Simulation summary

1. H-transfer step from adsorbed CH₂CH to the Ru(101̄1) surface, CH₂CH* → C₂H₂* + H*: rev-vdW-DF2 (remark: not checked against measurements) reaction energy (each species adsorbed separately) -0.68 eV
2. reaction MoCp(CO)2(NO)* + O* → Mo(CO)2(NO)* + cyclo[CH(O)CHCHCHCH]* on Mo(321): r2SCAN+rVV10//rev-vdW-DF2 (remark: this method puts whole depositions too far uphill) reaction energy (each species adsorbed separately) 1.08 eV
3. amorphous SiO₂ with 4.1 OH/nm², reaction [C4H10O2Si]H* + Hf(NMe2)4 → [C4H10O2Si]Hf(NMe2)3* + HNMe2 (Hf(NMe2)4 = tetrakis(dimethylamido)hafnium) at a full inhibitor layer of butyltrihydroxysilane (bound by Si(nBu)(OH)3 + H* → SiC4H11O2* + H2O; 2.8 per nm²), lateral cell area: 1.45 nm²: optB88-vdW//r2SCAN+rVV10 (remark: not checked against measurements; one patch of a glass that a learned potential made; the slab has a lower form) reaction energy (from the separated reactants to the adsorbed products) -2.22 eV, reaction energy (from the separated reactants to the separated products) -1.48 eV
4. *AlBrI → *AlI + *Br on Al₃Ta(110) (Al-terminated): rev-vdW-DF2 (remark: this method puts whole depositions too far uphill; the surface itself rearranges) reaction energy (each species adsorbed separately) 0.42 eV
5. H-transfer step from adsorbed CF₃CHO to the Rh(211) surface, CF₃CHO* → CF₃CO* + H*: RPBE//rev-vdW-DF2 (remark: not checked against measurements) reaction energy (each species adsorbed separately) -0.13 eV
6. CNC(CH₂)NC* fragmentation step giving CH₂CNC* + CN* on an Co(0001) slab: r2SCAN+rVV10//rev-vdW-DF2 (remark: not checked against measurements) reaction energy (each species adsorbed separately) 0.17 eV
7. hydroxylated monoclinic ZrO₂(1̄11) with 4.5 bridging OH nm⁻², reaction O-H* + Mo(NtBu)2(NMe2)2 → O-Mo(NtBu)(NHtBu)(NMe2)2* (Mo(NtBu)2(NMe2)2 = bis(tert-butylimido)bis(dimethylamido)molybdenum), lateral cell area: 1.33 nm²: ωB97M-V//r2SCAN+rVV10 (remark: not checked against measurements; the product is barely a minimum) reaction energy (from the separated reactants to the adsorbed products) -2.02 eV
8. the reaction Al(CH3)3* → Al(CH3)2* + CH3* on Al/Ni-terminated NiAl(110) precovered with 7.5 Cl per nm², 0.94 nm² cell: r2SCAN+rVV10//rev-vdW-DF2 (remark: this method puts whole depositions too far uphill; the layer rearranges into a higher form than its reference, and a lower one may exist) reaction energy (each species adsorbed separately) -0.84 eV
9. bare Cu(111) slab, reaction HfCp2Cl2 → Hf(C5H5)2Cl* + Cl* (HfCp2Cl2 = dichlorobis(cyclopentadienyl)hafnium) at a full inhibitor layer of aniline (bound by aniline → C6H6N* + ½ H2; 5.4 per nm²), less one molecule per cell,, lateral cell area: 1.48 nm²: rev-vdW-DF2//r2SCAN+rVV10 (remark: not checked against measurements; a product has no bond to the surface, and might desorb; a surface atom is drawn up, over an unknown barrier) reaction energy (from the separated reactants to the adsorbed products) 1.69 eV
10. step Ti(C₂H₅)Cl₃* + H* → TiCl₃* + C₂H₆* on Al₃Ti(110) with Al termination: optB88-vdW//rev-vdW-DF2 (remark: this method puts whole depositions too far uphill) reaction energy (each species adsorbed separately) -0.20 eV
11. decomposition of adsorbed SiBrI to adsorbed SiBr and adsorbed I on the silicon-terminated (101̄1) face of hexagonal MoSi₂: RPBE//rev-vdW-DF2 (remark: not checked against measurements; the surface itself rearranges) reaction energy (each species adsorbed separately) -0.57 eV
12. H-transfer step from adsorbed CH₃CCH to the W(110) surface, CH₃CCH* → CH₂CCH* + H*: r2SCAN+rVV10//rev-vdW-DF2 (remark: not checked against measurements) reaction energy (each species adsorbed separately) 0.03 eV
13. OH-terminated a-WO₃ (4.1 OH/nm²) as a model for tungsten native oxide, reaction O-[C3H9Si]* + Hf(NMe2)4 → O-Hf(NMe2)3* + [C3H9Si]NMe2 (Hf(NMe2)4 = tetrakis(dimethylamido)hafnium) at a full inhibitor layer of (dimethylamino)trimethylsilane (bound by SiMe3(NMe2) + H* → SiC3H9* + C2H7N; 2.7 per nm²), less one molecule per cell,, lateral cell area: 1.46 nm²: rev-vdW-DF2//r2SCAN+rVV10 (remark: not checked against measurements; one patch of a glass that a learned potential made) reaction energy (from the separated reactants to the adsorbed products) 0.37 eV, reaction energy (from the separated reactants to the separated products) -0.67 eV
14. SiClCH₃* → CH₃* + SiCl* on Si-terminated Mo₃Si(110): rev-vdW-DF2 (remark: not checked against measurements) reaction energy (each species adsorbed separately) 0.26 eV
15. SiClCH₃* dissociation to SiCH₃* + Cl* on the NiSi(111) surface exposing both Ni and Si: optB88-vdW//rev-vdW-DF2 (remark: not checked against measurements) reaction energy (each species adsorbed separately) -0.74 eV
16. β-Si3N4(0001) with 6.0 NH2 and 6.0 NH per nm², reaction N-SiH2Cl* + NH2 → N-SiHCl* + NH3 (hydrogen abstraction by a radical; following N-H* + SiH2Cl2 → N-SiH2Cl* + HCl; the grafted Si is bonded to one NH of the surface), 1.50 nm² cell: HSE06-D3(BJ)//r2SCAN+rVV10 (remark: not checked against measurements) reaction energy (from the separated reactants to the separated products) -0.90 eV, reaction energy (from the separated reactants to the adsorbed products, before desorption) -1.12 eV, desorption energy of the gaseous product 0.23 eV